Formula & Space group & Case & Theory & Remark & Result \\
\hline
CrB-type PtHf & - & crystal structure from r2SCAN, cell edges a, c, b in order of increasing length & LAK & the lattice has imaginary phonons at 295 K in one or more functionals & ballistic conductance per unit area across the (001) plane 0.369 ×10¹⁵ S/m²; ballistic conductance per unit area across the (100) plane 0.500 ×10¹⁵ S/m²; ballistic conductance per unit area across the (010) plane 0.390 ×10¹⁵ S/m²; ballistic conductance per unit area across the (110) plane 0.496 ×10¹⁵ S/m²; ballistic conductance per unit area across the (101) plane 0.492 ×10¹⁵ S/m²; ballistic conductance per unit area across the (011) plane 0.379 ×10¹⁵ S/m² \\
Al2Zr3 & P4_2/mnm & r²SCAN geometry & HSE06 & - & ballistic conductance per unit area across the (001) plane 0.539 ×10¹⁵ S/m²; ballistic conductance per unit area across the (100) plane 0.360 ×10¹⁵ S/m²; ballistic conductance per unit area across the (110) plane 0.343 ×10¹⁵ S/m²; ballistic conductance per unit area across the (101) plane 0.488 ×10¹⁵ S/m²; ballistic conductance per unit area across the (111) plane 0.452 ×10¹⁵ S/m² \\
CsCl-type ZnLa & - & r²SCAN geometry & r2SCAN+SOC & the lattice has imaginary phonons at 295 K in one or more functionals & ballistic conductance per unit area across the (001) plane 0.565 ×10¹⁵ S/m²; ballistic conductance per unit area across the (110) plane 0.619 ×10¹⁵ S/m²; ballistic conductance per unit area across the (111) plane 0.635 ×10¹⁵ S/m² \\
Hf4NiP & P4/mcc & r2SCAN structure & LAK & - & ballistic conductance per unit area across the (001) plane 0.492 ×10¹⁵ S/m²; ballistic conductance per unit area across the (100) plane 0.349 ×10¹⁵ S/m²; ballistic conductance per unit area across the (110) plane 0.355 ×10¹⁵ S/m²; ballistic conductance per unit area across the (101) plane 0.453 ×10¹⁵ S/m²; ballistic conductance per unit area across the (111) plane 0.432 ×10¹⁵ S/m² \\
Li2AgSn & F-43m & r2SCAN structure & LAK & - & ballistic conductance per unit area across the (001) plane 0.611 ×10¹⁵ S/m²; ballistic conductance per unit area across the (110) plane 0.610 ×10¹⁵ S/m²; ballistic conductance per unit area across the (111) plane 0.626 ×10¹⁵ S/m² \\
NiHf2 & I4/mcm & r²SCAN geometry & LAK & - & ballistic conductance per unit area across the (001) plane 0.270 ×10¹⁵ S/m²; ballistic conductance per unit area across the (100) plane 0.209 ×10¹⁵ S/m²; ballistic conductance per unit area across the (110) plane 0.196 ×10¹⁵ S/m²; ballistic conductance per unit area across the (101) plane 0.252 ×10¹⁵ S/m²; ballistic conductance per unit area across the (111) plane 0.240 ×10¹⁵ S/m² \\
NiHfSi & Pnma & at the r2SCAN equilibrium geometry, lattice constants ordered b < a < c & PBEsol & - & ballistic conductance per unit area across the (001) plane 0.0742 ×10¹⁵ S/m²; ballistic conductance per unit area across the (100) plane 0.0670 ×10¹⁵ S/m²; ballistic conductance per unit area across the (010) plane 0.0800 ×10¹⁵ S/m²; ballistic conductance per unit area across the (110) plane 0.0783 ×10¹⁵ S/m²; ballistic conductance per unit area across the (101) plane 0.0749 ×10¹⁵ S/m²; ballistic conductance per unit area across the (011) plane 0.0788 ×10¹⁵ S/m² \\
Pd5La3Si & Imma & crystal structure from r2SCAN, cell edges a, c, b in order of increasing length & r2SCAN & - & ballistic conductance per unit area across the (111) plane 0.249 ×10¹⁵ S/m² \\
TlZr2C MAX phase & - & r²SCAN geometry & r2SCAN & - & ballistic conductance per unit area across the (0001) plane 0.146 ×10¹⁵ S/m²; ballistic conductance per unit area across the (10-10) plane 0.423 ×10¹⁵ S/m²; ballistic conductance per unit area across the (11-20) plane 0.405 ×10¹⁵ S/m²; ballistic conductance per unit area across the (10-11) plane 0.416 ×10¹⁵ S/m² \\
Sn4Ir4Sr3 & I-43m & r²SCAN geometry & LAK & - & ballistic conductance per unit area across the (001) plane 0.254 ×10¹⁵ S/m²; ballistic conductance per unit area across the (110) plane 0.251 ×10¹⁵ S/m²; ballistic conductance per unit area across the (111) plane 0.245 ×10¹⁵ S/m² \\
SnCuMg & F-43m & - & RPBE & not checked against measurements & ballistic conductance per unit area across the (001) plane 0.671 ×10¹⁵ S/m²; ballistic conductance per unit area across the (110) plane 0.654 ×10¹⁵ S/m²; ballistic conductance per unit area across the (111) plane 0.677 ×10¹⁵ S/m²; average Sharvin conductance per unit area over all plane orientations 0.667 ×10¹⁵ S/m² \\
Mg3Au & P63/mmc & r2SCAN structure & PBEsol & - & ballistic conductance per unit area across the (0001) plane 0.424 ×10¹⁵ S/m²; ballistic conductance per unit area across the (10-10) plane 0.555 ×10¹⁵ S/m²; ballistic conductance per unit area across the (11-20) plane 0.541 ×10¹⁵ S/m²; ballistic conductance per unit area across the (10-11) plane 0.550 ×10¹⁵ S/m² \\